Calculated properties

TASK run on oxygen vacancy with incorporated nitrogen near the interface between amorphous Al2O3 and the amorphous InGa3Zn2O8 beneath it, a-Al2O3 side of interface 1, d = 1.2 Å (remark: one site in one model; a metastable level in HSE06; the glass itself may hold the carrier; the same calculation in HSE06 missed its lab check) finished: thermodynamic transition level ε(+2/+1) relative to the valence band maximum of amorphous InGa3Zn2O8 = 0.55 eV
r2SCAN meta-GGA run on an O vacancy with added 2 H near the interface of amorphous HfO2 on amorphous InGa3Zn2O8, 0.7 Å into the amorphous InGa3Zn2O8 from interface 1 (remark: one site in one model; one charge is only metastable; the passivant doesn't stay bonded at the defect; the same calculation in HSE06 missed its lab check) finished: thermodynamic transition level ε(+2/0) relative to the valence band maximum of amorphous InGa3Zn2O8 = 2.82 eV